cubic SrMoO3 (Pm-3m), on the lattice of BaMoO3 by PBE → electronic density of states near the Fermi level (within about 0.2 eV) 0.407 states/eV per atom, G_H 68.30 GPa, VRH Young's modulus 177.1 GPa, elastic stiffness coefficient c11 253.3 GPa, elastic stiffness coefficient c12 90.87 GPa, elastic stiffness coefficient c44 60.82 GPa [measured: unstrained SrMoO3 (cubic perovskite, Pm-3m): shear modulus = 70 GPa]
W2Se3S (Cm), biaxially strained by +3% in the (100) plane by GW (G₀W₀@PBE) → calculated bandgap energy 1.03 eV
Mn3GeO4 (Cm), +2% uniaxial strain along [010] by rev-vdW-DF2 → calculated bandgap energy 0.00 eV
PbSnCdSe3 (I4mm), under 2 GPa pressure by PBEsol (remark: doubtful) → electronic density of states near the Fermi level (within about 0.2 eV) 0.078 states/eV per atom
IrRu3 (R-3m) by PBEsol → electronic density of states near the Fermi level (within about 0.2 eV) 1.018 states/eV per atom, mean Fermi velocity ⟨v_F⟩ 6.055 10⁵ m/s
TaW (R-3m) by PET-OMat-S (machine-learned potential) → ΔE_f 0.38 eV atom⁻¹
Hf4CN (P2/c) by LAK → electronic density of states near the Fermi level (within about 0.4 eV) 0.371 states/eV per atom
LiAuTe (Fddd) by MACE-MPA-0 (machine-learned potential) (remark: without LO-TO splitting) → maximum zone-center phonon frequency (no LO-TO splitting) 291 1/cm
Ge2Ga2Te5 (P-3m1), cell parameters taken from Ge2Sb2Te5 by LDA (remark: without LO-TO splitting) → maximum zone-center phonon frequency (no LO-TO splitting) 174 1/cm
KLaTi2O6 (Amm2), +3% uniaxial strain parallel to [100] by PBEsol (remark: doubtful) → harmonic average of the effective mass of holes over crystal directions 1.143 m_0
Cd3Mg3S5Se (P3m1) by MACE-MPA-0 (machine-learned potential) → compression modulus 52 GPa
SiC (Cm) by r2SCAN → lattice parameter along the a axis 10.49 Å, unit cell dimension b 3.038 Å, c lattice constant 7.770 Å, theoretical density 3.083 g/cm³, ⟨d_NN⟩ 1.785 Å, ∠(a, c) of the conventional cell 119.3 ° [measured: SiC (4H, P63mc): density = 3.22 g/cm³ (298 K, from lattice parameters)]